{"compound": "Ir2PdSi2", "space_group": "P-3m1, trigonal", "method": "hybrid DFT (HSE06)", "calculated band gap [eV]": 0.00}